## ScNiBC (space group P4/nmm), wavelength: 633, thickness: 10
PBEsol, from the optical spectrum results
plasma frequency of the conduction electrons: 3.06 eV

## Lu4Ba3O9 (space group R3), wavelength: 355, thickness: 2000, diameter: 50, bias: 3, gap: HSE06, bands: hse06
a photodiode's simulation (drift-diffusion, with HSE06's gap and carriers and r2SCAN's spectrum) results
remark: for evenly absorbed light, since the calculation absorbs none
photodiode f_3dB: 0.29 GHz
saturation current density J_sat: 180.1 A/cm²

## BeAg2GeS4 (space group I-4)
r2SCAN+rVV10 results
r2SCAN phonon thermal conductivity in the a direction at room temperature from Boltzmann transport theory: 1.14 W/mK
lattice thermal cond. κ_latt ∥ b (T = 300 K, r2SCAN, Boltzmann eq.): 1.14 W/mK
r2SCAN BTE lattice thermal conductivity along c at room temperature: 0.87 W/mK
thermal-conductivity-weighted median phonon mean free path at room temperature from r2SCAN BTE calculations: 7.1 nm
isotropic average of the lattice thermal conductivity tensor at room temperature without isotopic disorder (phonon Boltzmann equation, r2SCAN meta-GGA): 1.06 W/mK
τ_4ph⁻¹/τ_tot⁻¹ for heat-carrying modes (r2SCAN-BTE, T = 300 K): 33.3 %

## MgCd2ZnTe4 (space group I-4)
phonons at Γ and the response to a field (r2SCAN+rVV10) results
static dielectric constant used in AMSET: 9.5
effective POP energy: 23 meV